We ran rev-vdW-DF2 on CHCCCHCC adsorbed on Ru(10-11) and found that its nearest surface Ru distance from adsorbate C is 2.04 Å, its maximum C-C bond length within the adsorbate is 1.44 Å and its r(C–H) within the adsorbate is 1.10 Å.